First-principles data

Crystal; System; Functional; Remark; Energy of the transition state less that on the clean surface, both relative to the gas [eV]
MoF6* → MoF5* + F* on Mo(110) precovered with 14.3 Zn/nm²; supercell area of 1.12 nm²; optB88-vdW//rev-vdW-DF2; "the same calculation in rev-vdW-DF2 missed its lab check on clean surfaces' barriers; DFT didn't follow the whole path; the clean surface's value is doubtful; it binds differently on the clean surface"; 1.18
reaction N2H4* → NH2NH* + H* on Ru(0001) precovered with 0.6 cymene per nm²; 1.59 nm² cell, cymene: p-cymene; r2SCAN+rVV10//rev-vdW-DF2; "the same calculation in rev-vdW-DF2 missed its lab check on clean surfaces' barriers; the clean surface's cell may differ in width"; 0.29